Relaxed structures from a DFT study of the etch step (*Si)2(*SiH)Si(NH2) + HCl(g) → (*Si)2SiCl(NH2) + *SiH2 (HCl breaking the Si-Si dimer bond) on Si(100)-(2×1), with one H on each dimer atom

They can include metastable forms, forms that only their symmetry keeps from distorting, and reference structures, such as a clean host or a free molecule. Many lattices were held, and may come from another functional. Learned potentials proposed many of the starting structures, and made any amorphous part.

A slab (1 Cl, 26 H, 1 N and 56 Si atoms), relaxed in r2SCAN+rVV10 with the first 32 atoms held:
84
Lattice="10.8715 0 0 0 10.8715 0 0 0 25" pbc="T T F"
H 0.806 0.806 6.005
H 6.239 0.804 6
H 1.912 1.912 6.005
H 7.35 1.914 6
H 3.524 3.524 6.005
H 8.957 3.522 6
H 4.63 4.63 6.005
H 10.068 4.632 6
H 0.804 6.239 6
H 6.242 6.242 6.005
H 7.348 7.348 6.005
H 1.914 7.35 6
H 3.522 8.957 6
H 8.959 8.959 6.005
H 4.632 10.068 6
H 10.066 10.066 6.005
Si 0 0 6.928
Si 5.436 0 6.928
Si 2.718 2.718 6.928
Si 8.154 2.718 6.928
Si 0 5.436 6.928
Si 5.436 5.436 6.928
Si 2.718 8.154 6.928
Si 8.154 8.154 6.928
Si 4.077 1.359 8.287
Si 9.513 1.359 8.287
Si 1.359 4.077 8.287
Si 6.795 4.077 8.287
Si 4.077 6.795 8.287
Si 9.513 6.795 8.287
Si 1.359 9.513 8.287
Si 6.795 9.513 8.287
Si 8.134 0.019 9.642
Si 5.459 2.693 9.642
Si 10.849 2.745 9.642
Si 8.179 5.413 9.641
Si 2.692 5.458 9.642
Si 0.02 8.129 9.643
Si 5.415 8.175 9.641
Si 2.738 10.854 9.64
Si 1.359 1.365 10.917
Si 4.07 4.07 10.913
Si 6.807 6.802 10.915
Si 9.507 9.504 10.921
Si 6.802 1.361 11.078
Si 9.522 4.088 11.083
Si 1.344 6.78 11.082
Si 4.073 9.511 11.071
Si -0.001 -0.001 12.22
Si 2.702 2.732 12.246
Si 5.448 5.424 12.208
Si 8.172 8.134 12.255
Si 8.171 2.721 12.472
Si 10.86 5.443 12.517
Si 2.696 8.156 12.459
Si 5.44 10.864 12.465
Si 9.599 1.286 13.713
Si 3.998 1.414 13.697
Si 6.747 4.164 13.706
Si 4.162 6.739 13.672
Si 6.871 9.441 13.71
Si 1.267 9.58 13.712
Si 1.397 3.994 13.774
Si 9.446 6.869 13.795
Si 3.293 4.89 14.819
Si 2.221 0.479 14.922
Si 4.973 3.189 14.891
Si 5.937 7.647 14.919
Si 8.651 10.386 14.928
Si 0.517 2.17 14.969
Si 7.632 5.944 14.969
Si 10.353 8.691 14.97
H 2.616 0.091 16.31
H 5.278 2.886 16.326
Cl 0.017 5.457 16.332
H 5.507 8.014 16.307
H 8.262 10.781 16.314
H 0.148 2.46 16.379
H 7.901 5.56 16.38
H 10.738 8.425 16.38
N 2.901 5.378 16.587
H 1.803 5.494 16.626
H 3.347 6.251 16.866
H 3.161 4.663 17.264

A slab (25 H, 1 N and 56 Si atoms), relaxed in r2SCAN+rVV10 with the first 32 atoms held:
82
Lattice="10.8715 0 0 0 10.8715 0 0 0 25" pbc="T T F"
H 0.806 0.806 6.005
H 6.239 0.804 6
H 1.912 1.912 6.005
H 7.35 1.914 6
H 3.524 3.524 6.005
H 8.957 3.522 6
H 4.63 4.63 6.005
H 10.068 4.632 6
H 0.804 6.239 6
H 6.242 6.242 6.005
H 7.348 7.348 6.005
H 1.914 7.35 6
H 3.522 8.957 6
H 8.959 8.959 6.005
H 4.632 10.068 6
H 10.066 10.066 6.005
Si 0 0 6.928
Si 5.436 0 6.928
Si 2.718 2.718 6.928
Si 8.154 2.718 6.928
Si 0 5.436 6.928
Si 5.436 5.436 6.928
Si 2.718 8.154 6.928
Si 8.154 8.154 6.928
Si 4.077 1.359 8.287
Si 9.513 1.359 8.287
Si 1.359 4.077 8.287
Si 6.795 4.077 8.287
Si 4.077 6.795 8.287
Si 9.513 6.795 8.287
Si 1.359 9.513 8.287
Si 6.795 9.513 8.287
Si 8.13 0.023 9.642
Si 5.459 2.694 9.642
Si 10.848 2.742 9.642
Si 8.176 5.413 9.642
Si 2.695 5.458 9.642
Si 0.024 8.13 9.642
Si 5.413 8.177 9.642
Si 2.741 10.85 9.642
Si 1.361 1.363 10.916
Si 4.076 4.075 10.914
Si 6.792 6.793 10.916
Si 9.512 9.511 10.914
Si 6.796 1.359 11.082
Si 9.511 4.076 11.081
Si 1.358 6.793 11.082
Si 4.077 9.514 11.079
Si 0.001 0 12.224
Si 2.72 2.721 12.234
Si 5.435 5.429 12.23
Si 8.153 8.152 12.229
Si 8.154 2.718 12.484
Si 0.001 5.43 12.481
Si 2.72 8.153 12.477
Si 5.438 10.87 12.48
Si 9.593 1.281 13.719
Si 4.005 1.434 13.719
Si 1.447 4.012 13.728
Si 6.714 4.148 13.726
Si 4.155 6.719 13.716
Si 9.434 6.866 13.718
Si 6.874 9.435 13.72
Si 1.282 9.588 13.714
Si 2.213 0.504 14.931
Si 0.514 2.211 14.93
Si 4.92 3.224 14.939
Si 7.643 5.941 14.939
Si 5.944 7.647 14.937
Si 10.365 8.658 14.931
Si 8.665 10.364 14.936
Si 3.233 4.954 14.974
H 2.585 0.122 16.327
H 0.14 2.577 16.331
H 5.299 2.849 16.335
H 8.019 5.567 16.334
H 5.567 8.029 16.33
H 10.749 8.282 16.326
H 8.292 10.738 16.333
N 2.938 5.469 16.596
H 2.64 6.417 16.776
H 2.537 4.833 17.27
